DFT results

| Compound | Case | Theory | Remark | Result |
|---|---|---|---|---|
| nitrogen substituting for oxygen near the interface of amorphous HfO2 on amorphous InGa3Zn2O8 | 1.5 Å into the amorphous InGa3Zn2O8 from interface 1, at a site bonded to 2 Ga + 1 Hf | r²SCAN | one site in one model; a metastable level in HSE06; the glass itself may hold the carrier; includes a wider rearrangement of the stack; not converged with the cell's size; an unsure charge correction; the same calculation in HSE06 missed its lab check | (+2/+1) charge transition level above the VBM of amorphous InGa3Zn2O8 1.35 eV |
| O-deficient site (V_O) with added N close to the a-Al2O3/a-InGa3Zn2O8 interface | 0.8 Å into the amorphous InGa3Zn2O8 from interface 2 | HSE06 | one site in one model; one charge is only metastable; the glass itself may hold the carrier; the passivant doesn't stay bonded at the defect; a lower electronic state wasn't relaxed; includes a wider rearrangement of the stack; an unsure charge correction; this method missed its lab check | (+4/+3) charge transition level above the VBM of amorphous InGa3Zn2O8 3.00 eV |